AgNiPd2O6 in C2/m by r²SCAN+U → stiffness matrix element C44 4.4 GPa, stiffness matrix element C55 3.3 GPa, stiffness matrix element C66 70.0 GPa, stiffness matrix element C15 -2.0 GPa, stiffness matrix element C25 -2.4 GPa, stiffness matrix element C35 -4.6 GPa
trigonal Na2Sn2Ge2O7 in P-3 by r²SCAN → stiffness matrix element C15 -4.9 GPa
SrYAgS3 in C2/m by r²SCAN → stiffness matrix element C46 -0.7 GPa
Ca2Cu3Ge2 in C2/m by r²SCAN → stiffness matrix element C44 39.5 GPa, stiffness matrix element C55 27.2 GPa, stiffness matrix element C66 42.7 GPa, stiffness matrix element C15 1.1 GPa, stiffness matrix element C25 -13.0 GPa, stiffness matrix element C35 -0.4 GPa